DFT results

PET-OMat-S (machine-learned potential) predicts that BrCa2H3 (space group P-3m1, no. 164) has a V/N of 15.3 Å³/atom.